Calculated properties

Compound & Case & Functional & Remark & ¹⁷O C$_{Q}$ [MHz] & Local spin population from Voronoi analysis [electrons] \\
\hline
m-zirconium oxide & palladium substituting for zirconium, charge +1, spin 1/2, about C1 symmetry, nucleus: O with 1 Pd at 1.97 Å and 3 Zr at 2.18 to 2.32 Å, 3.97 Å from the atom with the most spin & r2SCAN on HSE06 geometries & a lower, rearranged state exists & -6.76 & 0.002 \\